orthorhombic tridymite (SiO₂) [C222₁], (110) slab, 13.1 Å film | DFT-PBEsol | electron affinity 4.83 eV [experiment: SiO2 (amorphous): electron affinity 0.9 eV (300 K, approximate)]
Sn3S4Se2 [C2/m], sheet, 2 layers | rVV10 | electron affinity 5.38 eV
AlGa2N3 [Fmm2], sheet, 3 layers | PBEsol0 | electron affinity 2.65 eV
SnBiInTe₄ [R3m], isolated sheet, 2 layers | optB86b-vdW (remark: doubtful) | electron affinity 4.66 eV
trirutile-type MgTa₂O₆, (001) slab, 18.4 Å film | DFT-PBE | electron affinity 4.74 eV
Janus SnSSe, isolated sheet, 1 layer | DFT (LDA) (remark: doubtful) | electron affinity 5.30 eV
ordered MoTe₁.₅S₀.₅ [Cm], isolated sheet, 2 layers | HSE06@PBE (remark: doubtful) | electron affinity 3.31 eV
BaLa₂HfO₆ [P2₁/c], (001) slab, 13.1 Å film | WC | electron affinity 0.46 eV
zincblende Si₀.₅Ge₀.₅ [F4̄3m], (110) slab, 9.8 Å film, hydrogen-capped | DFT-PBE | electron affinity 3.44 eV
Ge2Si3 [C2/m], (100) surface, 5.7 Å film, hydrogen-capped | HSE06@PBE | electron affinity 3.02 eV
GeSc₂SeTe₃ [Imm2], (100) slab, 8.6 Å film | DFT-PBEsol | electron affinity 4.24 eV
In₂AlP₂As [Cm], (010) slab, 8.2 Å film | PBE+D3 | electron affinity 3.72 eV
InGaSe2 [R3m], sheet, 4 layers | PBEsol+D3(BJ) (remark: doubtful) | electron affinity 4.13 eV
GeSiN₂O [Cm], (010) slab, 6.0 Å film | DFT-PBE | electron affinity 4.76 eV
BiSbTe₃ [R3m], isolated sheet, 2 layers | vdW-DF-cx (remark: doubtful) | electron affinity 4.45 eV
ordered In₀.₅Ga₀.₅Se₀.₅Te₀.₅ [R3m], isolated sheet, 1 layer | HSE06@PBE (remark: doubtful) | electron affinity 3.39 eV
Si2CGe [Pmc21], (110) surface, 9.0 Å film | DFT-PBE | electron affinity 4.25 eV
ordered Sr₀.₅Ca₀.₅TiO₃ [I4̄2m], (100) slab, 10.8 Å film | DFT-PBEsol | electron affinity 3.69 eV
antifluorite Li2S [Fm-3m], (110) surface, 6.0 Å film | rSCAN | electron affinity 2.07 eV
Cs₂O [Pnnm], (001) slab, 8.4 Å film | DFT-PBEsol | electron affinity 1.29 eV [experiment: Cs2O (phase not stated): electron affinity 0.6 eV (layer in Ag-O-Cs photocathode)]
Ga2AlP2As [P3m1], (11-20) surface, 3.9 Å film | HSE06@PBE | electron affinity 3.46 eV
Y2Sc2InN5 [I4/mmm], (110) surface, 4.7 Å film | DFT-PBE | electron affinity 2.90 eV
ordered W₀.₅Mo₀.₅O₃ [Pm], isolated sheet, 2 layers | vdW-DF-C09 (remark: doubtful) | electron affinity 8.00 eV
wurtzite AlN [P63mc], (11-20) surface, 6.3 Å film | DFT-PBE | electron affinity 3.06 eV [experiment: AlN (P63mc): electron affinity 1.9 eV]
CaBiS₂F [P4/nmm], isolated sheet, 2 layers | DFT (LDA) (remark: doubtful: the k-points may have missed a band edge, or a crossing of bands) | electron affinity 4.78 eV
As [Cmce], isolated sheet, 2 layers | r2SCAN+D3(BJ) | electron affinity 4.01 eV
NiV₂O₆ [C2/m], isolated sheet, 2 layers | rev-vdW-DF2 | electron affinity 5.61 eV
tetragonal AgGaS₂, (110) slab, 10.0 Å film | revPBE | electron affinity 4.06 eV
AgCu₃O₂ [R3̄m], (0001) slab, 12.5 Å film | DFT-PBE | electron affinity 4.46 eV
ordered InSe₀.₅S₀.₅ [R3m], isolated sheet, 3 layers | PBE+D3(BJ) (remark: doubtful) | electron affinity 5.04 eV
ordered Mg₀.₅Cd₀.₅Te [P3m1], (112̄0) slab, 9.1 Å film | PBE+D3(BJ) | electron affinity 3.53 eV
Nb2AsP [Imm2], (010) surface, 3.4 Å film | rev-vdW-DF2 | electron affinity 5.00 eV